| Formula | Symmetry | Case | Functional | Mean outward displacement of first-shell atoms from the defect site [Å] | Largest atomic shift in the host crystal [Å] |
|---|---|---|---|---|---|
| Cd8S5SeTe2 | Pmm2 | neutral Cd vacancy (site 1 of 6), 32-atom cell | DFT-r2SCAN | -0.199 | 0.304 |